First-principles data

According to PET-OMAD-S (machine-learned potential), monoclinic ZrW6B7 (C2/c, monoclinic) (far pair) has an E(pair) − E(isolated defects) of 0.007 eV.
At the PBEsol level, the (0001) surface of VMo4 (R-3m) (8.9 Å film) shows a work function of 4.04 eV.
At the PBEsol level, tetragonal AuCu4(110) (I4/mmm, tetragonal) (7.7 Å film) shows a surface energy of 1.57 J/m2. Experiment gives Cu0.8Au0.2 (alloy) a mean surface energy of 1.16 J/m² (1123 K).
At the PBEsol level, the neutral O vacancy (3-fold site) in orthorhombic NaAgN2O4 (Fdd2, orthorhombic) (32-atom cell) shows a total magnetization of the cell of 1.999 Bohr magnetons.
At the rev-vdW-DF2 level, a sheet of IrPt2S6 (C2/m) (2 layers) shows a work function of 5.88 eV.
According to optB88-vdW, cubic Rb2AgNiF6(110) (Fm-3m, cubic) (11.9 Å film) has a work function of 5.63 eV.
According to HSE06, a neutral Zr vacancy (14-fold site) in ScZr4N (P-1) (36-atom cell) has an average DOS within approximately ±0.4 eV of the Fermi level of 0.686 states/eV per atom.
According to WC, LiNi2Cu9 (P-3m1) has an average DOS within approximately ±0.4 eV of the Fermi level of 0.434 states/eV per atom and an excess enthalpy over a mechanical mixture of Pm-3m LiCu3 and Pm-3m NiCu3 of -20.36 meV/atom.
At the rSCAN level, substitutional Pb on the Hg site in cubic TaHg3 (Pm-3m, cubic) (16.7% Pb) shows an average DOS within approximately ±0.4 eV of the Fermi level of 0.459 states/eV per atom.
According to r2SCAN+D3(BJ), monoclinic RhNbO4 (P2/c, monoclinic) has a cell volume per atom of 10.9 Å^3/atom.
According to PBEsol, triclinic LiBaBiICl5 (P1, triclinic) has a D_calc of 3.963 g cm⁻³, an average nearest-neighbour interatomic distance of 2.646 Å, a cell length a of 6.642 Å, a unit-cell edge length b of 6.808 Å, a c-axis lattice parameter of 6.917 Å and a Cl–neighbour distance averaged over the 3 closest atoms of 2.763 Å.
According to HSE06, tetragonal Ti12CuNi3 (I4/mmm, tetragonal) has an average DOS within approximately ±0.4 eV of the Fermi level of 0.843 states/eV per atom.